According to PBEsol, the neutral Te$_{\mathrm{S}}$ defect (next to 3 Sn) in trigonal SnTiS$_{2}$Te$_{2}$ in P3m1, #156 (supercell of 24 atoms) (remark: doubtful) has a density of states within about 0.4 eV of the Fermi energy of 0.442 states/eV per atom.

According to PBE, the orthorhombic PdPtGeSi(100) surface in Pmn2$_{1}$, #31 (thickness t = 7.2 Å) has a density of states within about 0.2 eV of the Fermi energy of 0.446 states/eV per atom.

At the optB88-vdW level, tetragonal In$_{2}$NSb in P$\bar{4}$m2, #115 shows a density of states within about 0.4 eV of the Fermi energy of 0.433 states/eV per atom.

According to HSE06, the orthorhombic PbGeSSe(100) surface in Pmn2$_{1}$, #31 (thickness t = 10.2 Å) has a calculated direct band gap of 1.203 eV.

According to MACE-MPA-0 (machine-learned potential), PtCo2NiAl4 in P4/mmm has a volume of 12.4 Å^3/atom.

At the PW91 level, Cs3Rb3Au2Ge8 in Pmm2 (remark: doubtful) shows a hole effective mass (harmonic mean over directions) of 0.410 m_0.

At the PBEsol level, the monoclinic ordered Sc$_{0.6}$Al$_{0.4}$N(100) surface in C2/m, #12 (thickness t = 17.7 Å) shows an electron affinity (EA) of 4.60 eV.

At the PBE level, a (11-20) film of Si3C (about 8 Å thick) shows a density of states within about 0.2 eV of the Fermi energy of 0.290 states/eV per atom.

At the PET-MAD-S 1.6+D3(BJ) (machine-learned potential) level, CuPt-ordered In$_{0.5}$Ga$_{0.5}$Sb shows a volume of 31.4 Å^3/atom.

At the PBE level, P substituting for As in SrNi2As2 in I4/mmm (under +3% of biaxial strain in the (001) plane (on the ordered crystal's own axes), 25% P) shows a density of states within about 0.4 eV of the Fermi energy of 0.544 states/eV per atom.

At the r2SCAN level, the (11$\bar{2}$0) surface plane of rhombohedral rubidium hexafluoroarsenate(V) (RbAsF$_{6}$) in R$\bar{3}$, #148 (thickness t = 11.4 Å) shows an ionization potential (IP) of 9.91 eV.

At the PBE level, a neutral Co vacancy in LiSr2CoN2 in P42/mnm (24-atom cell) (remark: doubtful: the moment doesn't fit the electron count, so bands are partly filled on this k-mesh) shows a total spin moment per cell of 6.206 Bohr magnetons and a largest local magnetic moment (spin contribution) of 1.647 Bohr magnetons.

According to HSE06@PBE, a two-dimensional crystal of monoclinic ordered In$_{0.5}$Ga$_{0.5}$Se in Pm, #6 (2L) has a calculated direct band gap of 1.880 eV.

According to PBE, the W$_{\mathrm{Mo}}$ defect in β-molybdenum digermanide (substituted fraction x = 1/9) has a unit-cell parameter a of 3.335 Å, a unit cell dimension c of 8.285 Å, an average bond length at the dopant site (10 nearest neighbors) of 2.733 Å and a volumetric strain based on volume per atom of 0.057 %.

At the PBE level, a neutral Hf vacancy in HfZrO4 in P-4m2 (24-atom cell, from the pure elements) shows a formation energy of 16.16 eV.

At the PBE0@PBE level, the (010) surface of SnGeN2 in Ima2 (7.8 Å film) shows a calculated bandgap energy of 2.55 eV.

At the PBE level, Sb substituting for Sn in 2H-SnS2 in P-3m1 (under -1.2% of biaxial strain in the (0001) plane, 1 in 9) (remark: doubtful: it includes the strain energy of another functional's geometry) shows a substitution energy of 1.06 eV.

At the PBEsol level, the Ta$_{\mathrm{Zr}}$ defect in B1 zirconium monocarbide (25% Ta doping) shows a density of states within about 0.4 eV of the Fermi energy of 0.221 states/eV per atom.

According to PBE, the Bi$_{\mathrm{Zr}}$ defect (site 1 of 2) in a sheet of ordered ZrNCl$_{0.5}$Br$_{0.5}$ (substituted fraction x = 1/8) (remark: doubtful) has a work function Φ of 6.51 eV.

According to PBE0@PBE, the trigonal ordered CdSe$_{0.5}$Te$_{0.5}$(11$\bar{2}$0) surface in P3m1, #156 (thickness t = 9.1 Å) has an electron affinity (EA) of 3.63 eV.

According to PBEsol, the Sb$_{\mathrm{Se}}$ defect in pyrite-type zinc diselenide (substituted fraction x = 1/16) has a unit-cell parameter a of 6.268 Å, an average bond length at the dopant site (4 nearest neighbors) of 2.629 Å and a volumetric strain based on volume per atom of 1.508 %.

According to PBEsol, the monoclinic hafnium dioxide(001) surface in P2$_{1}$/c, #14 (thickness t = 7.8 Å) has an electron affinity (EA) of 3.02 eV. When HfO2 (phase not stated) is measured, the electron affinity is 2.7 eV.

At the optB86b-vdW level, a two-dimensional crystal of rhombohedral ordered CdI$_{1.5}$Cl$_{0.5}$ in R$\bar{3}$m, #166 (layer number N = 1) shows an electron affinity (EA) of 4.23 eV.

At the PBE level, Ru2GeSi in P21 (remark: without LO-TO splitting) shows a highest optical phonon frequency at Γ of 419 cm⁻¹.